Computed values

| Formula | System | Functional | Remark | Quadrupole coupling eQVzz/h of ⁶⁹Ga [MHz] |
|---|---|---|---|---|
| wurtzite GaN | Ir replacing Ga (IrGa), charge -1, spin 3/2, about C3v symmetry, nucleus: Ga with 4 N at 1.93 to 1.95 Å, 6.38 Å from the atom with the most spin, mean of 6 alike | PBEsol on HSE06 geometries | the sign means little, as η is near 1 | -3.76 |